DFT results

The recoil ejection of F from the surface of OH-terminated a-InGaZnO$_{4}$, reconstructed, with 1.7 F/nm² substituted for OH (kick along the outward normal to the F atom, which has 1 F-In bond to the surface and lies 0.55 Å below the highest atom, 1.16 nm² cell at 0 K, one trajectory after a recoil of 5.819 eV) was studied in r²SCAN molecular dynamics (remark: the fragment may still share charge with the slab where its flight was stopped; a learned potential made the glass), where its outward normal displacement of F at t = 7.16 fs equals 0.54 Å, its outward normal displacement of F at t = 15.04 fs equals 1.07 Å, its outward normal displacement of F at t = 22.36 fs equals 1.51 Å, its outward normal displacement of F at t = 32.86 fs equals 2.06 Å, its outward normal displacement of F at t = 43.36 fs equals 2.54 Å and its outward normal displacement of F at t = 55.36 fs equals 3.05 Å.
Within r²SCAN molecular dynamics, the recoil ejection of F from the surface of aminated monoclinic HfO2(001), with 3.8 bridging NH2 and 3.8 bridging OH per nm², then modified (added HF: 0.9 per nm²) (kick along the outward normal to the F atom, which has 2 F-Hf bonds to the surface and lies 1.60 Å below the highest atom, 1.06 nm² cell at 0 K, one trajectory after a recoil of 10.18 eV) (remark: the fragment may still share charge with the slab where its flight was stopped) is found to have an outward normal displacement of F at t = 5.38 fs of 0.54 Å, an outward normal displacement of F at t = 11.12 fs of 1.07 Å, an outward normal displacement of F at t = 16.24 fs of 1.52 Å, an outward normal displacement of F at t = 22.74 fs of 2.06 Å, an outward normal displacement of F at t = 28.41 fs of 2.51 Å and an outward normal displacement of F at t = 35.51 fs of 3.04 Å.